formula & space group & method & magnetic moment [μ_B/atom] \\
\hline
Ti$_{3}$Pb intermetallic & Pm$\bar{3}$n, No. 223 & rMS-RPBEl & 0.47 \\